ScLaBiFeO6 (space group R3)
functional: AM05+U
remark: not the ground state; doubtful: it includes the strain energy of another functional's geometry
excess enthalpy over a mechanical mixture of R3 ScBi2FeO6 and R3 ScLa2FeO6: 8.018 meV per atom